Calculated properties

4H-SiC, P–B complex (P_Si–B_Si), 4H polytype, charge 0, Cs symmetry, local vibrational mode: the 3rd highest of 3 found about its light atoms, in a phonon gap | r2SCAN (remark: its lab check passed, but had no case like this; the defect has a further local mode, which wasn't calculated) | ¹¹B→¹⁰B isotope shift of the harmonic frequency for the defect's B atom 7.0 cm^-1